{"compound": "TiSi", "space_group": "Cmcm", "system": "(111) surface, ending in Si over Ti", "method": "r2SCAN", "outward shift δz of outer Si atoms with respect to mid-slab [Å]": 0.11}
{"compound": "AlVO3", "space_group": "P-1", "system": "(010) surface, ending in O over Al", "method": "r2SCAN+U", "outward shift δz of outer O atoms with respect to mid-slab [Å]": 0.16}